Computed values

According to r2SCAN+rVV10, Ni(EtCp)2 adsorbed on hydroxylated α-Al2O3(0001), with 15.3 bridging OH per nm² (coverage 0.73 per nm², intact) has a Bader net charge on the adsorbed molecule or its fragments of -0.01 e, a shift in the local vacuum level above the surface upon adsorption of 0.12 eV and an absolute net spin population of the adsorbate from Hirshfeld analysis of 2.01 Bohr magnetons.
According to r2SCAN+rVV10, thiophene adsorbed on dried amorphous SiO2, with strained, exposed Si and 1.4 free OH per nm² (coverage 0.69 per nm², intact) (remark: one small patch, and a learned potential made the glass; the surface is metastable, as it has a lower form) has a Bader net charge on the adsorbed molecule or its fragments of 0.05 e and a shift in the local vacuum level above the surface upon adsorption of -0.14 eV.
According to rev-vdW-DF2, SiBr2Cl adsorbed on Si-terminated tetragonal WSi2(112) has a net adsorbate charge (Bader partitioning of the electron density) of -0.29 e, a ΔΦ upon adsorption (1 adsorbate per 1.24 nm²) of 0.36 eV and an ω_max of the adsorbate (harmonic) of 523 cm⁻¹.
At the rev-vdW-DF2 level, Ru(cyclo[C(C(CH3)2)CHCHC(CH3)CHCH]) adsorbed on Ru(10-11) shows a net adsorbate charge (Bader partitioning of the electron density) of -0.41 e, a ΔΦ upon adsorption (1 adsorbate per 1.59 nm²) of -0.96 eV and an ω_max of the adsorbate (harmonic) of 3084 cm⁻¹.
According to rev-vdW-DF2, MoF6 adsorbed on Mo(110) with an Zn precoverage of 14.3 nm⁻² (1.12 nm² cell) has a net adsorbate charge (Bader partitioning of the electron density) of -1.17 e, a work-function difference between the surface with and without the adsorbate of 1.16 eV and an ω_max of the adsorbate (harmonic) of 666 cm⁻¹.
According to rev-vdW-DF2, COH adsorbed on the (110) facet of tetragonal-phase MoSi2 terminated by molybdenum and silicon has a net adsorbate charge (Bader partitioning of the electron density) of -1.57 e, a ΔΦ upon adsorption (1 adsorbate per 1.25 nm²) of -0.03 eV and an ω_max of the adsorbate (harmonic) of 3590 cm⁻¹.
According to rev-vdW-DF2, the Mo2N(001) slab (β phase, Mo/N termination) with Mo(HCl)NCl2 adsorbed (remark: a bond is so stretched that an adsorbate may be little more than its pieces) has a net adsorbate charge (Bader partitioning of the electron density) of -1.00 e, a ΔΦ upon adsorption (1 adsorbate per 1.08 nm²) of 0.00 eV and an ω_max of the adsorbate (harmonic) of 2194 cm⁻¹.
At the r2SCAN+rVV10 level, SiMe2(NMe2)2 adsorbed on amorphous HfO2 with 6.7 OH per nm² (coverage 0.84 per nm², intact) (remark: one small patch, and a learned potential made the glass) shows a Bader net charge on the adsorbed molecule or its fragments of 0.03 e and a shift in the local vacuum level above the surface upon adsorption of -0.35 eV.
According to rev-vdW-DF2, incoming Cl atom adsorbed on Ir(111) with 5.8 O per nm² already on the surface (1.03 nm² cell) has a net adsorbate charge (Bader partitioning of the electron density) of -0.34 e, a work-function difference between the surface with and without the adsorbate of 0.20 eV and an ω_max of the adsorbate (harmonic) of 303 cm⁻¹.
According to r2SCAN+rVV10, Hf(NMe2)4 adsorbed on bare Al(111) (coverage 0.91 per nm², intact) (remark: some Bader basins are ill defined) has a Bader net charge on the adsorbed molecule or its fragments of -0.59 e.
According to rev-vdW-DF2, SiF2N(CH3)2 adsorbed on Co/Si-terminated CoSi(100) has a net adsorbate charge (Bader partitioning of the electron density) of -0.21 e, a ΔΦ upon adsorption (1 adsorbate per 1.17 nm²) of -0.17 eV and an ω_max of the adsorbate (harmonic) of 3034 cm⁻¹.
According to rev-vdW-DF2, the chlorine adatom on the Si-terminated (111) facet of C54-type TiSi2 already carrying 17.6 adsorbed Si atoms per nm² (1.36 nm² cell) (remark: the surface itself rearranges; the layer rearranges into a lower form than its reference; the layer has a lower arrangement that the search missed; the search may have missed a lower arrangement of the layer) has a net adsorbate charge (Bader partitioning of the electron density) of -0.74 e, a work-function difference between the surface with and without the adsorbate of 0.22 eV and an ω_max of the adsorbate (harmonic) of 320 cm⁻¹.
At the r2SCAN+rVV10 level, Mn(EtCp)2 adsorbed on bare Cu(111) (coverage 0.67 per nm², intact) shows a Bader net charge on the adsorbed molecule or its fragments of 0.32 e, a ΔΦ_ads of -1.39 eV and an absolute net spin population of the adsorbate from Hirshfeld analysis of 1.48 Bohr magnetons.
At the rev-vdW-DF2 level, CH2N adsorbed on the nitrogen-terminated (10-11) face of epsilon-phase TaN shows a net adsorbate charge (Bader partitioning of the electron density) of -1.32 e, a ΔΦ upon adsorption (1 adsorbate per 1.12 nm²) of -0.10 eV and an ω_max of the adsorbate (harmonic) of 2969 cm⁻¹.
At the r2SCAN+rVV10 level, MeSO3H adsorbed on bare monoclinic WO3(001) (coverage 0.92 per nm², intact) shows a Bader net charge on the adsorbed molecule or its fragments of 0.04 e and a shift in the local vacuum level above the surface upon adsorption of -0.98 eV.
According to rev-vdW-DF2, CF2CCHC(CF2)O adsorbed on Al-terminated θ-CuAl2(001) (remark: some starts fell apart, so it may be short-lived) has a net adsorbate charge (Bader partitioning of the electron density) of -3.77 e, a ΔΦ upon adsorption (1 adsorbate per 1.83 nm²) of 0.72 eV and an ω_max of the adsorbate (harmonic) of 3009 cm⁻¹.
According to r2SCAN+rVV10, SiCl2 adsorbed at the bare (100) facet of TiN (coverage 0.86 per nm², intact) has a Bader net charge on the adsorbed molecule or its fragments of 0.07 e and a ΔΦ_ads of 0.69 eV.
At the rev-vdW-DF2 level, Rh(CH2CHCH2)3 adsorbed on Rh(111) precovered with 3.2 CH2CHCH2 per nm² (1.57 nm² cell) shows a net adsorbate charge (Bader partitioning of the electron density) of 0.00 e, a work-function difference between the surface with and without the adsorbate of -0.07 eV and an ω_max of the adsorbate (harmonic) of 3126 cm⁻¹.
At the rev-vdW-DF2 level, surface-bound SiH2F on PtSi (011) in the b < a < c axis setting, Si-terminated shows a net adsorbate charge (Bader partitioning of the electron density) of 0.09 e, a ΔΦ upon adsorption (1 adsorbate per 1.58 nm²) of 0.06 eV and an ω_max of the adsorbate (harmonic) of 2169 cm⁻¹.
At the rev-vdW-DF2 level, CH2CHCC adsorbed on the Al/Ir termination of IrAl(110) shows a net adsorbate charge (Bader partitioning of the electron density) of -1.16 e, a ΔΦ upon adsorption (1 adsorbate per 1.02 nm²) of -0.49 eV and an ω_max of the adsorbate (harmonic) of 3035 cm⁻¹.
At the rev-vdW-DF2 level, CH2CHCH on Co(0001) shows a net adsorbate charge (Bader partitioning of the electron density) of -0.69 e, a ΔΦ upon adsorption (1 adsorbate per 0.85 nm²) of -0.67 eV and an ω_max of the adsorbate (harmonic) of 3023 cm⁻¹.
According to rev-vdW-DF2, surface-bound CH2NC on IrSi (011) in the b < a < c axis setting, Si-terminated has a net adsorbate charge (Bader partitioning of the electron density) of -0.84 e, a ΔΦ upon adsorption (1 adsorbate per 1.57 nm²) of -0.04 eV and an ω_max of the adsorbate (harmonic) of 3004 cm⁻¹.
According to r2SCAN+rVV10, HI/anatase-TiO2(101), clean surface (coverage 0.86 per nm², intact) (remark: at best metastable, as a reacted form is lower in r2SCAN+rVV10) has a Bader net charge on the adsorbed molecule or its fragments of 0.04 e and a shift in the local vacuum level above the surface upon adsorption of -0.03 eV.
At the rev-vdW-DF2 level, AlCpI adsorbed on Al/Rh-terminated RhAl(110) (remark: some starts fell apart, so it may be short-lived) shows a net adsorbate charge (Bader partitioning of the electron density) of 0.17 e, a ΔΦ upon adsorption (1 adsorbate per 1.01 nm²) of -0.29 eV and an ω_max of the adsorbate (harmonic) of 3092 cm⁻¹.
According to rev-vdW-DF2, SiCl2SiCl3 on the Ni/Si-terminated NiSi(111) surface at an initial Si adatom coverage of 2.6 nm⁻² (1.16 nm² cell) has a net adsorbate charge (Bader partitioning of the electron density) of -0.17 e, a work-function difference between the surface with and without the adsorbate of 0.22 eV and an ω_max of the adsorbate (harmonic) of 578 cm⁻¹.